[DFT (r2SCAN)] Cd4B6O13 (space group I-43m, cubic): formation energy from the elements = -2.15 eV/atom
[r2SCAN+U] Cu6Ge5O14(SO4) (space group P1, triclinic): bulk modulus = 52 GPa
[DFT-PBEsol] (101)-oriented Sc3RuC4 surface (space group Immm, orthorhombic): WF = 2.80 eV
[HSEsol] Mg2AuScO4 (space group P-3m1, trigonal): formation energy from the elements = -2.59 eV/atom
[DFT (r2SCAN)] Mg2ReN3 (space group C2/c, monoclinic): theoretical band gap = 0.00 eV
[DFT (r2SCAN)] Gd8Y4Al17Si3O45N3 (space group P1, triclinic): modulus of rigidity = 111 GPa, E-modulus = 277 GPa
[r2SCAN+U+rVV10] Mn3O2(TeO3)2 (space group C2/c, monoclinic): modulus of rigidity = 25 GPa, E-modulus = 65 GPa
[DFT (r2SCAN)] Ni2RhAu2Zn3Al (space group I4mm): atomic volume = 13.5 Å³ per atom
[DFT (r2SCAN)] (110)-oriented Zr2TaN3 surface (space group I4/mmm, tetragonal): WF = 2.39 eV
[HSE06+D3] BaLaAsO (space group P21/c, monoclinic): net magnetization = 0.00 μ_B/atom
[DFT (r2SCAN)] Ti3(CN2)N3 (space group Pmmm, orthorhombic): net magnetization = 0.00 μ_B/atom
[DFT (r2SCAN)] Hf3ZrO8 (space group P1, triclinic): formation energy from the elements = -3.77 eV/atom
[r2SCAN+rVV10] CaAu3Ga4 (space group P4/mmm), (113) surface: WF = 4.05 eV
[hybrid DFT (HSE06)] Al6CrV4SiO24 (space group P1, triclinic): theoretical minimum direct band gap = 2.78 eV
[DFT (r2SCAN)] (2-1-13)-oriented AlTiO3 surface (space group R-3, rhombohedral): surface energy per unit area = 1.63 J/m²
[DFT (r2SCAN)] PrNdF6 (space group Pmc21, orthorhombic): modulus of rigidity = 51 GPa, E-modulus = 134 GPa
[DFT (r2SCAN)] Tb2Tc3Ga (space group P63/mmc): volumetric mass density = 10.31 g cm⁻³, ΔE vs. competing phases = 5 meV/atom, density of states at the Fermi level = 0.64 per eV per atom
[DFT (r2SCAN)] Lu7BiO12 (space group C2/c, monoclinic): formation energy from the elements = -3.52 eV/atom
[DFT (r2SCAN)] Ti9Mo6N14 (space group P63/mcm, hexagonal): volumetric mass density = 6.90 g cm⁻³, ΔE vs. competing phases = 77 meV/atom, cohesive energy = 6.25 eV/atom, density of states at the Fermi level = 0.49 per eV per atom
[hybrid DFT (HSE06)] Pd3Se (space group Cmcm, orthorhombic): net magnetization = 0.00 μ_B/atom
[r2SCAN+U+rVV10] Mn13Ge2I24 (space group P-31c): bulk modulus = 21 GPa
[DFT (r2SCAN)] Zr2N2Po (space group P21/m), no spin: volumetric mass density = 7.29 g cm⁻³, cohesive energy = 6.17 eV/atom
[r2SCAN+rVV10] BeO (space group P63/mmc, hexagonal): volumetric mass density = 2.57 g cm⁻³, cohesive energy = 6.24 eV/atom [measured: BeO (P63mc): density 3000 kg/m³ (300 K); BeO (hexagonal, P63mc): cohesive energy 6.0403 eV per atom (0 K)]
[r2SCAN+rVV10] (01-1)-oriented K3SbO4 surface (space group P-1, triclinic): surface energy per unit area = 0.48 J/m²
[DFT (r2SCAN)] Y2Pd (space group I4/mmm), no spin: atomic volume = 26.0 Å³ per atom
[DFT (r2SCAN)] Ca3Y4S8 (space group C2/m): theoretical band gap = 0.00 eV
[DFT (r2SCAN)] YWN3 (space group Iba2, orthorhombic): net magnetization = 0.00 μ_B/atom
[DFT (r2SCAN)] (11-24)-oriented LaAl3 surface (space group P63/mmc, hexagonal): WF = 3.48 eV
[DFT (r2SCAN)] (0001)-oriented ErPt2Al3 surface (space group P6/mmm, hexagonal): surface energy per unit area = 1.80 J/m²
[DFT-PBEsol] AcZrO2N (space group Pnma, orthorhombic): donor level depth EC − ED (hydrogenic model) = 0.7 meV, effective Bohr radius of a hydrogenic donor = 92.6 Å, ε_static (point-charge screening) = 111.2
[r2SCAN+rVV10] TlBi4V5W4O32 (space group P1): modulus of rigidity = 47 GPa, E-modulus = 117 GPa
[DFT (r2SCAN)] ScHf6Sn2N6 (space group R-3m, rhombohedral): net magnetization = 0.00 μ_B/atom